Computed values

Q: What does HSE give for monoclinic Sr₅Se₃STe (Cm)?
A: The theoretical band gap is 2.94 eV.

Q: What does r²SCAN give for monoclinic Al₇InN₅AsP₂ (Pm) (-2% [010] uniaxial strain)?
A: The lattice constant a is 6.047 Å, the lattice constant b is 3.382 Å, the lattice constant c is 11.23 Å, the density is 3.690 g/cm³, the mean distance to the nearest neighbour is 2.009 Å and the shortest distance from P to its first shell of neighbours is 2.226 Å.

Q: What does SevenNet-l3i5 (machine-learned potential) give for monoclinic Zn₂Pb₄Se₃Te₃ (Cm) (lattice fixed to that of Pb₄Cd₂Se₃Te₃) (remark: without LO-TO splitting)?
A: The top optical phonon is 210 cm-1.

Q: What does HSE give for trigonal Y₃As₂Bi (P-3m1)?
A: The density of states within about 0.2 eV of the Fermi level is 0.137 states/eV per atom.